DFT results

Formula & Case & Method & Remark & IAO partial charge on Ga in the ground state [e] \\
\hline
Si3N4 on the polar faces of GaN & Ga atom (bonded to 1 H at 1.76 Å and 4 N at 2.00 to 2.01 Å; bonded to the added H; 4.0 Å into the GaN from the interface at the N face (000-1) of GaN) at interstitial H (charge -1; 4.6 Å into the GaN from the interface at the N face (000-1) of GaN) in a stack & HSE & one small model of the interface & 0.81 \\
Si$_{3}$N$_{4}$ on polar Al$_{0.25}$Ga$_{0.75}$N surfaces & Ga atom (bonded to 3 N at 1.81 to 1.92 Å; 2.3 Å from the defect's centre; 1.5 Å into the Al0.25Ga0.75N from the interface at the N face (000-1) of Al0.25Ga0.75N) at an N vacancy (charge +3; 0.8 Å into the Al0.25Ga0.75N from the interface at the N face (000-1) of Al0.25Ga0.75N) in a stack & HSE & one small model of the interface & 0.87 \\